We ran r2SCAN+rVV10//rev-vdW-DF2 on solid Os(C10H22N2)O2 (C10H22N2 has SMILES CC(C)(C)[N-]CC[N-]C(C)(C)C) (molecular crystal, space group Pbcn, 4 formula units per primitive cell) (remark: the same calculation in rev-vdW-DF2 missed its lab check on differences between like compounds) and found that its sublimation energy excluding zero-point and thermal contributions is 126.0 kJ mol⁻¹ and its solid-to-gas enthalpy change at 298 K is 121.1 kJ mol⁻¹.
When solid-phase Fe3(CO)9Te2 (crystalline molecular solid, P-1 symmetry, primitive-cell Z = 2) is calculated with PBE0-D4//rev-vdW-DF2 (remark: the same calculation in rev-vdW-DF2 missed its lab check on differences between like compounds), the sublimation energy excluding zero-point and thermal contributions is 133.3 kJ mol⁻¹, the solid-to-gas enthalpy change at 298 K is 129.1 kJ mol⁻¹ and the D4 London dispersion contribution to the sublimation energy (no vibrations) is 152.0 kJ mol⁻¹.
When solid Cr(C9H14Si)2 (C9H14Si has SMILES C[Si](C)(C)c1ccccc1) (molecular crystal, space group P212121, 4 formula units per primitive cell) is calculated with r2SCAN+rVV10//rev-vdW-DF2 (remark: the same calculation in rev-vdW-DF2 missed its lab check on differences between like compounds), the sublimation energy excluding zero-point and thermal contributions is 125.4 kJ mol⁻¹ and the latent heat of sublimation at 298 K, estimated by subtracting 2RT from the static energy is 120.4 kJ mol⁻¹.
We ran r2SCAN+rVV10//rev-vdW-DF2 on solid Y(bipy)(hfac)3 (disordered molecular solid treated as ordered, P21/c symmetry, primitive cell of 8 formula units, packing assumed from the corresponding dysprosium compound) (remark: the same calculation in rev-vdW-DF2 missed its lab check on differences between like compounds) and found that its sublimation energy excluding zero-point and thermal contributions is 196.3 kJ mol⁻¹ and its latent heat of sublimation at 298 K, estimated by subtracting 2RT from the static energy is 191.3 kJ mol⁻¹.
When solid Co(phen)(acac)2 (molecular crystal, space group Pbcn, 4 formula units per primitive cell) is calculated with r2SCAN-D4//rev-vdW-DF2 (remark: the same calculation in rev-vdW-DF2 missed its lab check on differences between like compounds), the sublimation energy excluding zero-point and thermal contributions is 174.0 kJ mol⁻¹, the latent heat of sublimation at 298 K, estimated by subtracting 2RT from the static energy is 169.1 kJ mol⁻¹ and the D4 London dispersion contribution to the sublimation energy (no vibrations) is 100.6 kJ mol⁻¹.
We ran rev-vdW-DF2 on solid Cr(CH2tBu)4 (CH2tBu has SMILES CC(C)(C)[CH2-]) (molecular crystal, space group Pbca, 8 formula units per primitive cell, an ordered model of a disordered crystal) (remark: this method missed its lab check on differences between like compounds; this functional's sublimation energies depend on the pseudopotentials) and found that its sublimation energy excluding zero-point and thermal contributions is 112.0 kJ mol⁻¹, its latent heat of sublimation at 298 K, estimated by subtracting 2RT from the static energy is 107.1 kJ mol⁻¹, its negative of the intermolecular contribution to the lattice energy (−U_inter) is 117.4 kJ mol⁻¹ and its intramolecular energy change on going from the crystal conformation to the relaxed gas-phase conformation is -5.4 kJ mol⁻¹.
We ran r2SCAN-D4//rev-vdW-DF2 on the sublimation 1/2 Os2(C5H4Me)2(CO)4(s) → OsC8H7O2(g) (molecular crystal, space group P21/c, 2 formula units per primitive cell, hypothetical packing copied from the Ru analogue) (remark: the same calculation in rev-vdW-DF2 missed its lab check on differences between like compounds) and found that its sublimation energy excluding zero-point and thermal contributions is 195.6 kJ mol⁻¹ and its solid-to-gas enthalpy change at 298 K is 190.3 kJ mol⁻¹.
We ran rev-vdW-DF2 on solid Ti(C12H14NO)2(NMe2)2 (C12H14NO has SMILES CC([O-])=CC(C)=Nc1ccc(C)cc1) (hypothetical molecular crystal, P21/c, primitive cell containing 4 f.u., structure prototype: the Hf analog) (remark: this method missed its lab check on differences between like compounds; this functional's sublimation energies depend on the pseudopotentials) and found that its sublimation energy excluding zero-point and thermal contributions is 157.8 kJ mol⁻¹, its latent heat of sublimation at 298 K, estimated by subtracting 2RT from the static energy is 152.8 kJ mol⁻¹, its negative of the intermolecular contribution to the lattice energy (−U_inter) is 167.3 kJ mol⁻¹ and its intramolecular energy change on going from the crystal conformation to the relaxed gas-phase conformation is -9.6 kJ mol⁻¹.
When the sublimation Li4(C4F9O)4(s) → Li4(C4F9O)4(g) (C4F9O has SMILES [O-]C(C(F)(F)F)(C(F)(F)F)C(F)(F)F) (crystalline molecular solid, P21/c symmetry, primitive-cell Z = 4) is calculated with PBE0-D4//rev-vdW-DF2 (remark: the same calculation in rev-vdW-DF2 missed its lab check on differences between like compounds; the molecule's bonding changes as it leaves the crystal), the sublimation energy excluding zero-point and thermal contributions is 89.0 kJ mol⁻¹, the latent heat of sublimation at 298 K, estimated by subtracting 2RT from the static energy is 84.1 kJ mol⁻¹ and the D4 London dispersion contribution to the sublimation energy (no vibrations) is 107.9 kJ mol⁻¹.
When solid Ta(C8H16N2)(C5Me5)(NHtBu) (C8H16N2 has SMILES C=C([N-]C(C)C)[N-]C(C)C) (crystalline molecular solid, P21/c symmetry, primitive-cell Z = 4) is calculated with PBE0-D4//rev-vdW-DF2 (remark: the same calculation in rev-vdW-DF2 missed its lab check on differences between like compounds), the sublimation energy excluding zero-point and thermal contributions is 107.8 kJ mol⁻¹, the latent heat of sublimation at 298 K, estimated by subtracting 2RT from the static energy is 102.9 kJ mol⁻¹ and the D4 London dispersion contribution to the sublimation energy (no vibrations) is 125.5 kJ mol⁻¹.
When the sublimation 1/2 Mg2(hmds)2(C4H9)2(s) → MgC10H27NSi2(g) (C4H9 has SMILES [CH2-]CCC) (crystalline molecular solid, C2/c symmetry, primitive-cell Z = 2) is calculated with PBE0-D4//rev-vdW-DF2 (remark: the same calculation in rev-vdW-DF2 missed its lab check on differences between like compounds), the sublimation energy excluding zero-point and thermal contributions is 168.8 kJ mol⁻¹ and the latent heat of sublimation at 298 K, estimated by subtracting 2RT from the static energy is 163.8 kJ mol⁻¹.
When solid W(C11H19N2)2(NtBu)Cl2 (C11H19N2 has SMILES CC(C)(C)c1cc(C(C)(C)C)[n-]n1) (molecular crystal, space group P21/c, 4 formula units per primitive cell, hypothetical packing copied from the Mo analogue, an ordered model of a disordered crystal) is calculated with r2SCAN+rVV10//rev-vdW-DF2 (remark: the same calculation in rev-vdW-DF2 missed its lab check on differences between like compounds), the sublimation energy excluding zero-point and thermal contributions is 171.7 kJ mol⁻¹ and the latent heat of sublimation at 298 K, estimated by subtracting 2RT from the static energy is 166.7 kJ mol⁻¹.